rev-vdW-DF2//r²SCAN+rVV10 run on hydroxylated rutile SnO2(110) with terminal OH at 4.7 nm⁻² and bridging OH at 4.7 nm⁻², reaction O-H* + SnCl2 → O-SnCl* + HCl (first ligand exchange), A = 1.29 nm² per surface cell (remark: r2SCAN+rVV10 missed its lab check on barriers; a lower path may exist; other bonds change too; sensitive to the slab's thickness) finished: Ea (relative to the adsorbed state) = 0.95 eV, overall activation energy, largest rise from any state to a later one, with desorption included = 1.29 eV
r2SCAN meta-GGA run on zircon-type ZrSiO4, Al replacing Si neighboring a vacant O site, lowest-energy structure taken separately for each charge (remark: the supercell may bias an open shell's anisotropy; not checked against measurements) finished: formation energy sensitivity to equibiaxial tensile strain in the (001) plane for the defect with charge 0, ∂E_form/∂ε = 5 meV/%, strain sensitivity of the defect formation energy under [100] uniaxial tensile stress, signed minimum over orientations (q = 0) = -2 meV/%, dE_f/dε for uniaxial stress ∥ [100] (ε > 0 in tension, q = 0, max. over orientations) = 7 meV/%
LAK on r²SCAN geometries run on cubic BN (F-43m) with Be on 3.12% of the B sites (2.7×10²¹ cm⁻³), periodic array of neutral dopants, at the undoped r2SCAN lattice, no spin-orbit coupling (remark: not checked against measurements) finished: valence band maximum relative to the Fermi level in the undoped crystal with the same hole density and a uniform neutralising background = 0.326 eV
r²SCAN+rVV10 run on tetragonal P42/nmc phase of Hf0.5Zr0.5O2 with 3.12% of the O sublattice left vacant without charge compensation, lattice-matched to the polar phase's (001) plane under -2% biaxial strain, own minimum-energy orientation, cation disorder from a single Hf16Zr16O62 SQS finished: average AIM (Bader) charge of Hf = 2.73 e, average AIM (Bader) charge of Zr = 2.55 e, average AIM (Bader) charge of O = -1.36 e
rev-vdW-DF2 run on Ir(cyclo[CCHCHCHCH])(C2H4)2 on Ir(100) (remark: this method missed its lab check; an adsorbate's ring lies on the surface, and has nearly left its metal) finished: energy of formation from Ir(s), CH4(g) and H2(g) = 6.35 eV
RPBE//r²SCAN+rVV10 run on Si2N2O (amorphous, surface groups per nm²: 1.7 NH2, 3.4 OH, 3.4 NH), etch step (*NH)2(*O)Si(OH) + H2O(g) + H2O(g) → (*NH)2Si(OH)2 + *OH + H2O(g) (H2O breaking the Si-O back bond, with a second H2O as the proton's relay), 1.18 nm² slab cell, reaction at the Si with starting bonds of 1.62 and 1.66 Å to O and 1.70 and 1.73 Å to N, of which the 1.66 Å one is cleaved (remark: not checked against measurements; one patch of a glass that a learned potential made; one site of one small amorphous model; the surface is metastable, as it has a lower form) finished: pre-reaction coadsorption energy of the two molecules (negative values indicate binding) = -0.65 eV
r²SCAN+rVV10 run on H–Ge(100)(2×1) with one Ge–H bond per dimer atom, Ti atom (in C6H18N3Ti; bonded to 3 N, and to Ge of the surface) of the adsorbed product of the step Ge-H* + Ti(NMe2)4 → Ge-Ti(NMe2)3* + HNMe2, adsorbed at a surface density of 0.78 × 10¹⁴ per cm² (remark: the product may have lower forms) finished: shortest Ti–N bond = 1.87 angstrom, distance from Ti to its farthest bonded N neighbor = 1.88 angstrom, adsorbate–surface Ti–Ge bond length = 2.68 angstrom, height z (z = 0 at the top heavy atom of the adsorbate-free surface) = 2.8 angstrom
PBEsol with a finer k-mesh on r²SCAN+rVV10 geometries run on orthorhombic (Pca2_1) HfO2(001) ferroelectric capacitor with Mo(110) electrodes at zero bias, 8 cation planes thick, bcc Mo strained to fit the film, abrupt single-domain model, polarization counted from cubic fluorite, with 1/2 N added for each outermost cation at its top interface, polarized away from the top interface (remark: the same calculation in HSE06 missed its lab check) finished: electron SBH at the interface on the tail side of the polarization vector = 1.66 eV, electron barrier Φe at the interface with positive bound polarization charge = 2.10 eV, depth of the valence-band maximum below the electrode Fermi level (P away from the interface) = 2.74 eV, hole Schottky barrier height with polarization pointing toward the interface = 2.30 eV
HSE06 ΔSCF run on Hf0.5Zr0.5O2 on Si(001) with an interfacial SiO2 layer, O atom (bonded to 1 H at 0.98 Å, 1 Zr at 2.25 Å and 2 Hf at 2.27 Å; bonded to the added H; 4.4 Å into the amorphous Hf0.5Zr0.5O2 from the SiO2/Hf0.5Zr0.5O2 interface nearest the channel's upper face) at interstitial H (charge +1; 4.9 Å into the amorphous Hf0.5Zr0.5O2 from the SiO2/Hf0.5Zr0.5O2 interface nearest the channel's upper face) in a stack (remark: atoms' shifts narrowly missed their lab check; one small model of the interface; a final state kept from drawing electrons into an empty level) finished: defect-induced shift in the O 1s binding energy of the same atom = 2.30 eV
r²SCAN molecular dynamics run on rearranged form of hydroxylated hexagonal La2O3(0001), with OH, recoil ejection of OH from the surface, outward momentum normal to the surface imparted to the entire OH moiety, attached via 2 O–La bonds with its O lying 0.76 Å beneath the topmost atom, 1.20 nm² simulation cell, 0 K (remark: not checked against measurements; it probably comes clear as an ion, and the cost of making it neutral is counted) finished: estimated residual outward kinetic energy of OH after escape, for a recoil energy of 6.239 eV = 0.34 eV
r²SCAN+rVV10 run on an O vacancy with added NH near the interface of amorphous SiO2 on monolayer MoS2, 1.8 Å into the amorphous SiO2 from interface 1 (remark: one site in one model; includes a wider rearrangement of the stack; not checked against measurements) finished: binding energy (positive if bound) relative to a free NH radical (Fermi level at the VBM of monolayer MoS2) = 6.49 eV
r2SCAN meta-GGA run on La-for-Ta substitution in the TaN(001)/a-SiO2/TaN(001) stack (excess O: 4.0 nm⁻²), topmost electrode plane facing the oxide at interface 1, 5 N + 1 O ligands, Ns = 8.0×10¹³ cm⁻² (remark: one site in one model; includes another atom's leaving its site) finished: d_min of the La atom (bond to N) = 2.410 angstrom, net Bader charge of the La atom = 1.97 e
HSE06 hybrid DFT run on ordered Sc0.125Al0.875N (space group Cm), Sr replacing Sc, ordered alloy, elemental reference states for all atomic chemical potentials (remark: a hybrid suits this metal reservoir poorly; not checked against measurements) finished: energy of defect formation with the Fermi level at the gap centre = 5.39 eV, ground-state defect charge for EF − EV = Eg/2 = -1 e, energy of formation for net charge 0 with the electron chemical potential at the VBM = 6.43 eV, energy of formation for net charge -1 with the electron chemical potential at the VBM = 8.07 eV
LAK on r²SCAN geometries run on a-InZnO (In:Zn = 1:5), O atom (bonded to 2 In and 2 Zn; 3.24 Å from the defect) at an O vacancy with one H 2.6 Å away (charge +1; as H on metal; the missing O was bonded to 1 In and 3 Zn; the metals nearest to the vacant site are Zn at 2.4 Å, Zn at 2.6 Å, Zn at 2.7 Å, In at 2.9 Å and Zn at 3.1 Å) (remark: such values missed their lab check; a learned potential made the glass; includes a lasting rearrangement of the glass) finished: ¹⁷O quadrupolar coupling constant C_Q = 3.12 MHz
r²SCAN ΔSCF on r²SCAN+rVV10 geometries run on pristine monoclinic HfO2(001), Si atom (bonded to 3 H and N; one of 2 alike) of intact adsorbed trisilylamine, adsorbed at a surface density of 0.95 × 10¹⁴ per cm² (remark: its lab check passed, but had no case like this; the surface is metastable, as it has a lower form; at best metastable, as a reacted form is lower; a bond of the surface opens) finished: Si 2p3/2 core ionization energy (relative to the vacuum level of the surface with no adsorbate, calibrated using one experimental peak) = 106.60 eV
rev-vdW-DF2 run on bare Mo(110), band of the bend of NH bonded to C and two Mo (mixed with the bend of CH bonded to two C and Mo; the 3rd highest in wavenumber of 3 such; one mode per cell) at the reacting site after the step aniline → NHPh* + H* (aniline dissociates at a bond to H), 1.1 nm² cell (remark: not checked against measurements; the product may have lower forms) finished: infrared intensity I⊥ (per cell, field perpendicular to the surface plane) = 0.6 km/mol
r²SCAN ΔSCF on r²SCAN+rVV10 geometries run on fluorinated wurtzite ZnO(10-10), with 11.9 F per nm², Mo atom (bonded to 2 O and 2 Cl, and to O and F of the surface) of intact adsorbed MoO2Cl2, coverage 0.75 per nm² (remark: not checked against measurements; the surface is metastable, as it has a lower form; partly dissociated, with a bond stretched by over 18%; at best metastable, as a reacted form is lower; a bond of the surface opens; less sure, as electrons probably drifted into a level that the hole pulls down; functionals disagree widely; less sure for a transition metal in a compound) finished: Mo 3d5/2 binding energy shift with respect to Mo bound to 2 O and 2 Cl atoms in gaseous MoO2Cl2 = -0.46 eV, final-state contribution to the Mo 3d5/2 core-level shift relative to Mo bonded to 2 O and 2 Cl in gas-phase MoO2Cl2 = -1.94 eV
PBEsol on HSE06 geometries run on 4H-SiC (space group P6_3mc), vanadium replacing Si neighboring a vacant Si site, 4H polytype, charge -1, spin 1, on the hexagonal site of Si and the quasi-cubic site of Si, about Cs symmetry, nucleus: Si with 4 C at 1.84 to 1.90 Å, 1.84 Å from the atom with the most spin finished: atomic spin population (Voronoi partitioning) = 0.008 electrons
HSE06 ΔSCF on r²SCAN+rVV10 geometries run on hydroxylated monoclinic ZrO2(-111), with 4.5 bridging OH per nm², surface Zr atom (bonded to 6 O, and to N of the adsorbate; 1.6 Å below the adsorbate-free surface's top heavy atom) beside intact adsorbed NH3, coverage 0.75 per nm² (remark: its lab check passed, but had no case like this; a bond of the surface opens; less sure for a transition metal in a compound) finished: Zr 3d5/2 BE shift from the substrate signal = -0.35 eV
HSE06 hybrid DFT run on O vacancy in the interfacial region of orthorhombic HfO2(100) on amorphous SiO2, o-HfO2, d = 1.8 Å from interface 2, 3 Hf neighbours (remark: one site in one model) finished: total spin magnetization in charge state -1 = 1 Bohr magnetons, smallest Hf-Hf interatomic distance across the vacant site (charge state -1) = 3.16 angstrom, largest local magnetic moment by Hirshfeld analysis, on Hf, charge state -1 = 0.24 Bohr magnetons
r²SCAN+rVV10 run on H/GaN(000-1), neutral Sc atom on Ga's site, fractional H surface coverage 0.75, slab supercell with 1.05 nm² surface area per side (remark: this method missed its lab check) finished: total-energy difference E_2nd layer − E_6th layer = 0.01 eV, energy of the atom in the fourth layer relative to the sixth layer = -0.11 eV
r²SCAN+rVV10 run on a single Ni adatom on monolayer WS2 under 1.5% of biaxial tension (remark: this method missed its lab check on metal adatoms) finished: adatom adsorption energy, E_ads = E(slab+atom) − E(slab) − E(atom) = -3.045 eV
r²SCAN-D4//ωB97X-D3(BJ) run on gas-phase dissociative electron attachment e⁻ + TeCl(NHtBu) → TeCl + NHtBu⁻ (remark: not checked against measurements) finished: reaction threshold energy from thermochemistry at 0 K = 1.47 eV
r2SCAN meta-GGA run on an extra Ca atom in amorphous Al3O3N, charge +2, mean over cells (remark: a learned potential made the glass) finished: Bader atomic charge of Ca at the migration starting point = 1.56 e, total magnetization at the starting point of the migration path = 0.0 Bohr magnetons, nearest-neighbour distance of Ca in the initial state of migration = 2.25 angstrom, strain energy of the amorphous host at the initial state of the hop = 2.35 eV
HSE06 on r²SCAN geometries run on amorphous In-Zn oxide (In:Zn = 1:3), O atom (bonded to 4 Zn; 3.85 Å from the defect) at interstitial H (charge +1; as a hydroxyl; nearest metals Zn at 2.3 Å, In at 2.5 Å, In at 2.5 Å, In at 2.7 Å and In at 2.8 Å) (remark: such values missed their lab check; a learned potential made the glass) finished: ¹⁷O quadrupolar coupling constant C_Q = 1.58 MHz
HSE06 on r²SCAN geometries run on a-GaZnO (Ga:Zn = 1:5), Zn atom (bonded to 4 O at 1.91 to 2.08 Å), undefected host, quenched structure no. 7 (remark: such values missed their lab check; a learned potential made the glass) finished: QCC C_Q for Zn-67 = -25.8 MHz
RPBE//rev-vdW-DF2 run on the reaction HCOOH* → HCOO* + H* on Ru(0001) precovered with 1.9 (MeCp) per nm², 1.59 nm² cell (remark: any barrier to entering the layer is left out) finished: Ea,app (from the gas-phase reactant) = 0.16 eV
r2SCAN meta-GGA run on added argon atom in amorphous Ti37Al27C36, in one cell, at the most stable site, with nearby atoms Al 2.72, Ti 2.78, Ti 2.90, C 2.94, Al 3.07, C 3.08, C 3.08, Ti 3.22, Ti 3.55 Å away (remark: a most stable site has a host atom moved to another place, and a lower one may have been missed; a learned potential made the glass) finished: atoms-in-molecules (AIM) net charge on the Ar atom = -0.20 e, approx. partial volume V_Ar = 17.9 Å³, displacement of the most displaced host atom (Al) = 3.25 angstrom
PBE0-D3(BJ)/SMD//B3LYP-D4 run on H3PO4 attack on an InCl2(H2O)-AsH2 cluster representing InAs with In–As bond rupture in aqueous medium, 3 additional explicit H₂O, etchant at 1 mol L⁻¹, path starting with binding of the new group at the metal center (remark: this method missed its lab check; includes the metal's uptake of water; the metal may hold too few waters) finished: ΔG of the product complex vs. separated reactants (25 °C) = 22.7 kJ mol⁻¹
GGA-PBEsol run on single Pd atom adsorbed on Ti(0001) (remark: the program warned about an electronic state) finished: shortest distance to an Ti atom at the most stable adsorption site = 2.48 angstrom, perpendicular height over the clean surface's highest atom, in the most favorable site = 1.75 angstrom, absolute value of the Hirshfeld-projected spin moment on the adatom, most stable site = 0.01 Bohr magnetons
r²SCAN molecular dynamics run on initially bare Si(100), with buckled dimers (p(2×2)), after adding 13.5 F per nm², one impact of a neutral 5 eV F atom, incident along the normal, aimed at a point 0.1 Å from the highest Si atom, on a line that passes 1.30 Å from F 0.8 Å above the top and 1.50 Å from F 0.6 Å above the top, slab at 0 K (remark: not checked against measurements; one trajectory, not a mean) finished: relaxed retained-F depth below the host's top atom, negative above it = -1.0 angstrom, number of unrestored bonds in the slab between the remaining atoms, after relaxing = 0.00
RPBE run on TaAl3 (space group I4/mmm), D0_22, (001)[010] shear superposed on 8 GPa hydrostatic pressure, other stresses relaxed, stress and strain counted from the hydrostatically loaded cell finished: shear stress (true) at 21% applied shear strain = 18.5 GPa